Simulation summary

## bixbyite In$_{2}$O$_{3}$, point defect Bi$_{In}$, C2-symmetric In site, charge +2, no free-carrier scattering, 1e20 defects/cm³
HSE06 (partly with r2SCAN force constants) + T-matrix and Boltzmann transport results
remark: the same calculation in r2SCAN missed its lab check on dopants that give free carriers
avg. phonon-defect scattering rate (ΔM only, f = 0.5 THz): 0.010 ns⁻¹
avg. phonon-defect scattering rate (ΔM only, f = 1 THz): 0.18 ns⁻¹
avg. phonon-defect scattering rate (ΔM only, f = 1.5 THz): 1.2 ns⁻¹
avg. phonon-defect scattering rate (ΔM only, f = 2 THz): 5.9 ns⁻¹
avg. phonon-defect scattering rate (ΔM only, f = 3 THz): 35 ns⁻¹
avg. phonon-defect scattering rate (ΔM only, f = 4 THz): 32 ns⁻¹